Compound & Space group & System & expt. & Functional & E$_{form}$ [eV/atom] \\
\hline
monoclinic FeH(OH)F$_{2}$·H$_{2}$O & C2/m & - & - & r2SCAN+rVV10 & -1.44 \\
rhombohedral Fe$_{5}$O$_{4}$F$_{4}$ & R3m & - & - & r2SCAN+U & -2.01 \\
orthorhombic ScCuBaTe$_{3}$ & Cmcm & - & - & r²SCAN & -1.36 \\
NH4PCl4 & P-1 & - & - & r2SCAN+D4 & -0.73 \\
orthorhombic BaCs$_{2}$F$_{4}$ & Pbam & - & - & HSE & -3.25 \\
hexagonal TaCl & P6$_{3}$ & non-spin-polarized & - & r2SCAN+rVV10 & -0.53 \\
tetragonal La$_{2}$CsBr$_{4}$Cl & I4/mcm & - & - & r2SCAN+rVV10 & -2.15 \\
Hf2RuPt & Fm-3m & - & - & r²SCAN & -0.84 \\
trigonal Sr$_{2}$H$_{3}$Br & P$\bar{3}$m1 & - & - & r2SCAN+rVV10 & -1.16 \\
NaFeO2 & P63mc & - & Na2Fe2O4 (phase not stated): formation enthalpy = -1330.5 kJ/mol (298 K) & r2SCAN+U & -1.76 \\
tetragonal VCs$_{2}$I$_{6}$ & I4/mmm & - & - & r2SCAN+rVV10 & -1.12 \\
rhombohedral PbSiF$_{6}$ & R$\bar{3}$m & - & - & GGA-PBE & -2.87 \\
Mn2RhPt2 & I4mm & - & - & GGA-PBE & -0.33 \\
hexagonal TiRbBr$_{3}$ & P6$_{3}$/mmc & - & - & r²SCAN & -1.66 \\
orthorhombic FeCsSeF & Ima2 & - & - & r²SCAN & -1.51 \\
MnRhH3 & R-3c & - & - & r²SCAN & -0.15 \\
orthorhombic MnReZr & Imma & - & - & r²SCAN & -0.31 \\
tetragonal Ga$_{4}$TaHf$_{4}$Y & P4/m & - & - & r²SCAN & -0.45 \\
cubic Zn$_{3}$Ni & Fm$\bar{3}$m & - & - & r²SCAN & -0.13 \\
tetragonal EuOF & P4/nmm & - & - & r²SCAN & -3.62 \\
orthorhombic Ni$_{6}$BaSb$_{2}$ & Cmcm & - & - & r²SCAN & -0.11 \\
monoclinic ordered W0.5Mo0.5PO4 & Cm, no. 8 & - & - & r²SCAN & -2.04 \\
trigonal MgTl$_{6}$I$_{10}$ & P$\bar{3}$1c & - & - & r2SCAN+rVV10 & -0.75 \\
tetragonal Cr$_{2}$LuGe$_{2}$ & I4/mmm & - & - & r²SCAN & -0.44 \\
trigonal Li$_{2}$B$_{2}$O$_{3}$F$_{2}$ & P321 & - & - & rev-vdW-DF2 & -2.59 \\
tetragonal VNa$_{2}$SiO$_{5}$ & P4/nmm & - & - & GGA-PBEsol & -2.41 \\
rhombohedral KIO$_{3}$ & R3c & - & KIO3 (P1): formation enthalpy = -508.2 kJ/mol (298 K) & HSE & -0.85 \\
triclinic C$_{4}$H$_{8}$PO$_{4}$N$_{3}$ & P1 & - & - & r2SCAN+D4 & -0.69 \\
SrPa2O6 & P-3m1 & - & - & r²SCAN & -3.84 \\
hexagonal FeRe$_{3}$ & P6$_{3}$/mmc & - & - & r²SCAN & 0.07 \\
KFeGeO4 & Cc & - & - & r2SCAN+U & -1.90 \\
Li2MgS2 & P3m1 & - & - & HSE & -1.45 \\